DFT-PBEsol run on HfZrCN (P3m1) finished: N(E) within ~0.4 eV of E_F = 0.318 states/eV per atom